First-principles data

Formula, Space group, System, Method, Result
orthorhombic KRbTiCl5, No. 25, superlattice with a 2 + 2 repeat, DFT (r2SCAN), net spin moment 0.12 μB per atom
trigonal YLuAg2Te4, No. 164, superlattice with a 1 + 1 repeat, optB88-vdW, harmonic mean of the directional hole effective masses 0.221 m_0
orthorhombic InGaBiAs, No. 25, superlattice with a 3 + 3 repeat, DFT-PBEsol, volume 29.8 Å3/atom
orthorhombic IrPtSi2, No. 26, superlattice with a 1 + 1 repeat, vdW-DF-cx, DOS within ~0.4 eV of EF 0.166 states/eV per atom
monoclinic IrCo4Ni, No. 5, -, TASK, DOS within ~0.4 eV of EF 0.862 states/eV per atom; spin polarization around the Fermi energy -68.03 %; largest local spin magnetic moment μ_spin 1.975 μB
tetragonal BaCdSb2, No. 129, -, DFT-PBEsol, calculated E_gap 0.00 eV
orthorhombic Nb3V3Ru2, No. 38, superlattice with a 1 + 1 repeat, DFT-PBEsol, DOS within ~0.4 eV of EF 0.732 states/eV per atom
monoclinic Al3Ga3N3P2As, No. 6, superlattice with a 1 + 1 repeat, DFT-PBEsol, DOS within ~0.4 eV of EF 0.047 states/eV per atom